Within DFT-r2SCAN, ordered NaLiSe0.5S0.5 (P4mm) is found to have a convex hull distance ΔE_hull of 13 meV/atom, a crystal binding energy relative to isolated atoms of 3.17 eV per atom and a mass density of 2.53 g/cm³.